Formula, Space group, Case, Theory, Result
InGa5AlP7, R3m, -, GGA-PBEsol, calculated Eg (direct) 1.201 eV
In4GaBAs6, C222, -, HSE, calculated Eg (direct) 0.435 eV; hole effective mass mh* harmonically averaged over directions 0.080 mₑ
cubic perovskite CsHgF3, -, -3.6% isotropic strain within the (111) plane, HSE06@PBE, calculated Eg (direct) 4.978 eV
ordered Ga0.5Al0.5BN2, "R3m, #160", under an applied pressure of 20 GPa, DD-r2SCANH, calculated Eg (direct) 6.027 eV
Cu2CdZrS2Se2, "Fmm2, #42", -, HISS, calculated Eg (direct) 2.446 eV
antiperovskite Mg3NBi, -, -, HSE, calculated Eg (direct) 1.452 eV
Al5Sb3Se3, "Pmm2, #25", in the unit cell of Al5As3Se3, HSEsol, calculated Eg (direct) 0.790 eV
ordered In0.2Sc0.2Al0.6N, "R3m, #160", +2.4% [0001] uniaxial strain, HSE, calculated Eg (direct) 2.508 eV; energy relative to the unstrained structure 7.423 meV/atom; uniaxial normal stress (compression negative) 8.181 GPa
ordered InGa0.5Al0.5O3, "P-6m2, #187", +1.6% isotropic strain within the (0001) plane, GGA-PBEsol, calculated Eg (direct) 1.994 eV
Pt2Cl5F3, "Cm, #8", -, HSE, calculated Eg (direct) 2.027 eV
aluminum niobate, "Cmmm, #65", -, r2SCAN+SOC, calculated Eg (direct) 1.860 eV
Na3Ag2AuF6, "C2/m, #12", +1.6% isotropic strain within the (001) plane, r2SCANh, calculated Eg (direct) 3.266 eV